Calculated properties

formula; space group; functional; result
zirconium molybdate; C2/m; r²SCAN+SOC; "valence-band spin-splitting energy 0.00 meV; VB spin-splitting coefficient α 0.00 eV Å; spin splitting of the conduction band 0.00 meV; spin-splitting coefficient αCB 0.00 eV Å"
wurtzite BeO; P63mc; r²SCAN+SOC; "valence-band spin-splitting energy 0.00 meV; spin splitting of the conduction band 0.00 meV"